Simulation summary

hybrid DFT (HSE06) gives intermetallic BaCdAu₂Ga (space group I4̄m2, tetragonal) a calculated VBM–CBM gap of 0.00 eV.
DFT-PBEsol gives W3Zn (space group Pm-3n) (on the lattice of Nb3Zn) an average nearest-neighbor distance of 2.629 Å and an average W-site bond length (14 nearest neighbors) of 2.967 Å.
hybrid DFT (HSE06) gives the barium scandium bismuth oxide Ba₂ScBiO₆ (space group R3̄, rhombohedral) (remark: doubtful) a calculated minimum direct band gap of 3.693 eV.
DFT-PBEsol predicts that Cu2HgSnS4 (space group I-42m) (-2.4% uniaxial strain along [100], other dimensions held) has a lowest zone-centre optic mode frequency (negative when imaginary) of 41.50 cm-1.
DFT-PBEsol gives Fe₂C (diiron carbide) (space group I4/mcm, tetragonal) (in the Fe₂B lattice) a lowest zone-centre optic mode frequency (negative when imaginary) of -232.2 cm-1.
hybrid DFT (HSE06) gives L12 TiRh₃ (+1.5% axial strain in the [001] direction) a lowest zone-centre optic mode frequency (negative when imaginary) of 164.2 cm-1.
PET-MAD-S 1.6 (machine-learned potential) predicts that GaInAsSb (space group P3m1) has a formation enthalpy of -0.29 eV atom⁻¹.
DFT-PBEsol predicts that Ba4PCl5 (space group Immm) has a static dielectric constant ε0 of 10.3.
DFT-PBEsol predicts that the calcium yttrium indium carbide CaY₂InC (space group P4/mmm, tetragonal) has a lowest zone-centre optic mode frequency (negative when imaginary) of 77.74 cm-1, a phonon-limited basal-plane resistivity at 300 K of 129.9 μΩ cm, an e-ph resistivity at 300 K (I ∥ c) of 187.3 μΩ cm, a λ of 0.659 and an electronic MFP λe (T = 300 K) of 1.766 nm.
hybrid DFT (HSE06) predicts that the potassium cadmium phosphide KCdP (space group P6₃/mmc, hexagonal) has a calculated VBM–CBM gap of 0.97 eV.
DFT (LDA) gives intermetallic Ca₂IrNi (space group R3m, rhombohedral) an electronic density of states near the Fermi level (within about 0.2 eV) of 1.158 states/eV per atom, a mean carrier speed at the Fermi energy of 2.121 10⁵ m/s and a largest local spin magnetic moment μ_spin of 0.000 μ_B.
DFT-PBEsol predicts that TaHfSi (space group Fmmm) has a vL (polycrystal) of 5.230 km s⁻¹, a polycrystalline transverse sound velocity of 3.104 km s⁻¹ and a θD from elastic constants of 399.6 K.
DFT-PBEsol gives La₂B₃C (space group Imm2, orthorhombic) (remark: without LO-TO splitting) a highest optical phonon frequency at Γ of 742 cm-1.
PET-MAD-S 1.6 (machine-learned potential) gives the lanthanum copper germanide La₄Cu₃Ge (space group Pmm2, orthorhombic) ((001) in-plane biaxial strain of +0.8%) a mean atomic volume of 25.3 Å³ per atom.
BEEF-vdW predicts that fluorite-type platinum dialuminide has an electronic density of states near the Fermi level (within about 0.4 eV) of 0.402 states/eV per atom.
DFT (r2SCAN) gives Mg2SeTe (space group I-42d) a lattice constant a of 6.204 Å, a unit-cell parameter c of 12.35 Å, a density ρ of 3.565 g/cm^3, an average nearest-neighbor distance of 2.637 Å, a shortest bond length from Mg to its first coordination sphere of 2.588 Å and a longest center-to-vertex distance in the Mg coordination polyhedron of 2.784 Å.